Crystal & Space group & Case & Method & Remark & Result \\
\hline
AgIn5 & P4/mmm & (110) surface, 6.9 Å film & r²SCAN+rVV10 & - & work function 4.2 eV \\
Mo$_{4}$Nb$_{3}$Ta$_{4}$VW$_{4}$ & Amm2 & - & TM & doubtful: it includes the strain energy of another functional's geometry & ΔE$_{mix}$ vs. Cmmm TaNbWMo and Cmmm TaVWMo 6.835 meV/atom \\
GaOSc$_{3}$(110) surface & Cmcm & 6.4 Å film & r²SCAN+D3(BJ)-ATM & - & work function 3.1 eV \\
Al$_{3}$Ca$_{2}$Rh & P6$_{3}$/mmc & neutral Al-on-Rh antisite, 36-atom cell & r²SCAN-L & - & density of states N(E) averaged over approximately E$_{F}$ ± 0.4 eV 0.458 states/eV per atom \\
Ta2Co & I4/mcm & (100) surface, 12.1 Å film & SG4 & - & density of states N(E) averaged over approximately E$_{F}$ ± 0.2 eV 1.026 states/eV per atom \\
BaRuY$_{3}$ & P6$_{3}$/mmc & - & PBEsol+DMFT & - & largest persistent d-electron local moment in the paramagnet 0.035 μ_B; largest instantaneous d-electron local moment 1.445 μ_B \\
GeO$_{8}$Zr$_{3}$ & Fmm2 & - & DD-r²SCANH & - & theoretical max. energy gap near E$_{F}$ 6.344 eV; theoretical energy gap between occupied and unoccupied states 6.344 eV \\
HfS$_{6}$Sn$_{2}$ & P$\bar{3}$1m & two-dimensional structure, 1 layer & r²SCAN+D3(BJ) & - & electron affinity 5.8 eV \\
Y4Sb3Bi & Pm-3m & - & HSE06 & doubtful: it includes the strain energy of another functional's geometry & E$_{f}$ -1.3 eV per atom \\
MoS$_{2}$Te$_{2}$W & R3m & substitutional Sb on the Mo site, 1 in 4 & PBEsol & doubtful: the moment doesn't fit the electron count, so bands are partly filled on this k-mesh & total magnetization of the cell 0.758 μ_B; max. atomic spin moment m$_{s}$ 0.101 μ_B \\
LaGaGe & P3m1 & neutral Ge vacancy, 24-atom cell & PBEsol & - & theoretical energy gap between occupied and unoccupied states 0.000 eV \\
CaCr$_{2}$O$_{8}$Sr(100) surface & I$\bar{4}$m2 & 3.7 Å film & r2SCAN & - & ionization potential (IP) 7.4 eV \\